{"formula": "La₂MgMoO₆", "sg": "P1̄", "xc": "r²SCAN+U", "volume [Å³/atom]": 12.7}
{"formula": "AgGa3As2Se2", "sg": "P-4m2", "case": "temperature: 300", "xc": "DFT-HSE06", "lattice thermal conductivity along c at 300 K by the Boltzmann equation in HSE06 [W/(m K)]": 1.59}
{"formula": "AuLa₄Te₃", "sg": "Pm3̄m", "xc": "DFT-r2SCAN", "remark": "with spin-orbit coupling", "energy above competing phases [meV/atom]": 51}
{"formula": "Nb₃O₉Y", "sg": "Pmc2₁", "case": "(210) surface", "xc": "DFT-r2SCAN", "surface energy [J/m2]": 0.74}